compound; case; functional; remark; log10 of the uptake rate on Ru(0001) over that on HfO2 (150 °C); log10 of the uptake rate on Ru(0001) over that on HfO2 (250 °C); log10 of the uptake rate on Ru(0001) over that on HfO2 (350 °C)
bare Ru(0001) as against amorphous HfO2 with 6.7 × 10¹⁴ OH/cm²; "initial uptake of HfCl4 after the inhibitor pentanenitrile (100 Pa; a layer with a one-molecule gap in each cell wherever it stays), precursor supplied at 10 Pa"; transition-state theory on r2SCAN+rVV10 (no better than guessing on published processes); "this method missed its lab check on sticking probabilities; first steps on ideal surfaces, not a film's selectivity; one patch of a glass that a learned potential made; this approach missed its lab check on selectivity; uptake on HfO2 may be too high; uptake on Ru(0001) may be too high"; 0.0; 0.0; 0.0